{"formula": "MnOsSi2", "sg": "P2_1", "case": "at 12 GPa", "xc": "PBEsol+DMFT", "largest lasting magnetic moment of any d shell in the paramagnetic regime [μB]": 0.563, "largest instantaneous d-shell magnetic moment [μB]": 1.888, "m*/m_band": 1.498}
{"formula": "BaSeBr", "sg": "Immm", "xc": "LDA", "remark": "doubtful: it includes the strain energy of another functional's geometry", "ΔHf [eV atom⁻¹]": -1.9}
{"formula": "ScSn2TaO6", "sg": "Fm-3m", "xc": "PBEsol", "E_onset (α = 10 μm⁻¹) [eV]": 2.988, "optical reflectance for 589 nm light [%]": 27.67, "index of refraction n for 589 nm light": 3.202, "extinction coefficient k at 589 nm": 0.227, "index of refraction n for 193 nm light": 1.637, "extinction coefficient k at 193 nm": 2.347}
{"formula": "Y2Ga4ScAlN8", "sg": "Amm2", "case": "-3% uniaxial strain along [001]", "xc": "HSE06", "mean atomic volume [Å^3/atom]": 13}
{"formula": "Sn2SeTe", "sg": "P2_1/m", "xc": "rev-vdW-DF2", "mean atomic volume [Å^3/atom]": 30}
{"formula": "BaSr3O3", "sg": "Imm2", "case": "+1% biaxial strain in the (001) plane, other dimensions held", "xc": "r2SCAN", "electron effective mass m* [m_0]": 0.32}
{"formula": "GdSc2ZnN", "sg": "P4/mmm", "case": "at 10 GPa", "xc": "PBEsol+SOC", "density of states N(E) averaged over approximately EF ± 0.2 eV [states/eV per atom]": 0.732, "highest spin magnetic moment among all atomic sites [μB]": 6.815, "max. abs. orbital moment on a single atom [μB]": 0.012}
{"formula": "C8H14O4", "sg": "P1", "case": "at 1.5 GPa", "xc": "rVV10", "cell length a [angstrom]": 5.489, "b lattice parameter [angstrom]": 5.841, "c-axis length [angstrom]": 6.414, "density [g/cc]": 1.492, "average distance from each atom to its closest neighbor [angstrom]": 1.104, "shortest C nearest-neighbour distance [angstrom]": 1.095}
{"formula": "infinite-layer LaNiO2", "case": "at 5 GPa", "xc": "r2SCAN", "mean atomic volume [Å^3/atom]": 13}
{"formula": "HfRhSn", "sg": "Pnma", "xc": "PBEsol", "mean atomic volume [Å^3/atom]": 19}
{"formula": "LiCa5Hg5Sn", "sg": "Imm2", "xc": "MACE-MPA-0 (machine-learned potential)", "remark": "without LO-TO splitting", "highest phonon wavenumber at q = 0 (without LO–TO splitting) [cm-1]": 204}
{"formula": "ZrTi2Pt3Si3", "sg": "P3m1", "case": "+1% biaxial strain in the (0001) plane", "xc": "PBEsol", "mean atomic volume [Å^3/atom]": 18}
{"formula": "Ni2CoAl5", "sg": "Imm2", "xc": "SevenNet-l3i5 (machine-learned potential)", "mean atomic volume [Å^3/atom]": 13}
{"formula": "Ir2NbGe2", "sg": "I4/mmm", "xc": "PET-OMat-S (machine-learned potential)", "mean atomic volume [Å^3/atom]": 17}
{"formula": "La4Au3Ag", "sg": "Pmm2", "xc": "PBEsol", "mean atomic volume [Å^3/atom]": 27}
{"formula": "Ti3VMo4Pd4", "sg": "Pmm2", "xc": "r2SCAN", "calculated VBM–CBM gap [eV]": 0.0}
{"formula": "Mn2PdNiSb2", "sg": "R3m", "case": "+1% biaxial strain in the (0001) plane", "xc": "r2SCAN", "magnetization M [μB/atom]": 1.4}
{"formula": "beta′-TiCu4", "xc": "EAM (force field)", "mean atomic volume [Å^3/atom]": 13}
{"formula": "lanthanum yttriate", "sg": "P-6m2", "case": "+1.6% biaxial strain in the (0001) plane", "xc": "HSE06", "strain perpendicular to the (0001) plane [%]": -0.417}
{"formula": "SnSi7", "sg": "I-42m", "xc": "r2SCAN", "lowest q = 0 optical phonon frequency ν_opt (minus sign if imaginary) [cm-1]": 117.4}
{"formula": "GaBP2", "sg": "P3m1", "case": "+1.6% biaxial strain in the (11-20) plane, other dimensions held", "xc": "HSE06", "calculated lowest direct band-gap energy E_dir [eV]": 1.253}
{"formula": "Mn2Hf3Si4", "sg": "C2/m", "case": "+2.25% biaxial strain in the (001) plane", "xc": "r2SCAN", "density of states N(E) averaged over approximately EF ± 0.2 eV [states/eV per atom]": 0.502, "average in-plane stress (tensile positive) [GPa]": 7.420}
{"formula": "infinite-layer PrNiO2", "xc": "PBEsol+U+SOC", "remark": "doubtful: the run may have ended in a false, metastable or unconverged electronic or spin state", "max. abs. orbital moment on a single atom [μB]": 2.680}
{"formula": "Co9ZnGa2", "sg": "P4/mmm", "xc": "PBEsol", "cell length a [angstrom]": 3.535, "c-axis length [angstrom]": 10.59, "density [g/cc]": 9.226, "average distance from each atom to its closest neighbor [angstrom]": 2.493, "shortest Ga nearest-neighbour distance [angstrom]": 2.497, "largest Ga–ligand distance in the first coordination shell [angstrom]": 2.506}
{"formula": "Co6Al", "sg": "R-3", "case": "at 1.5 GPa", "xc": "PBEsol", "magnetization M [μB/atom]": 1.3}
{"formula": "Ba2CuH6", "sg": "I4/mmm", "xc": "SevenNet-0 (machine-learned potential)", "bulk modulus K [GPa]": 40}
{"formula": "rhombohedral perovskite LaCuO3", "case": "-0.5% biaxial strain in the (0001) plane", "xc": "AM05", "density of states N(E) averaged over approximately EF ± 0.2 eV [states/eV per atom]": 0.281}
{"formula": "CdZnTiSe4", "sg": "I-4", "xc": "PBEsol", "ΔHf [eV atom⁻¹]": -0.7}
{"formula": "Cr2BiTe6", "sg": "P-31m", "xc": "SCAN+rVV10", "magnetization M [μB/atom]": 0.5}
{"formula": "Ta4Co7Ag", "sg": "R-3m", "xc": "MACE-MPA-0 (machine-learned potential)", "shear modulus (VRH average) [GPa]": 74.86, "VRH Young's modulus [GPa]": 201.0, "c11 [GPa]": 344.2, "c12 [GPa]": 175.4, "c13 [GPa]": 153.3, "c33 [GPa]": 280.4}
{"formula": "CBr4N2S3", "sg": "Pna21", "xc": "rVV10", "remark": "doubtful", "direction-averaged hole mass mh (harmonic mean) [m_0]": 2.630}
{"formula": "Sr4Ru2CoNiSi4", "sg": "Aem2", "xc": "MACE-MPA-0 (machine-learned potential)", "transverse elastic wave velocity in the polycrystal [km/s]": 2.258, "elastic Debye temperature θD [K]": 258.3}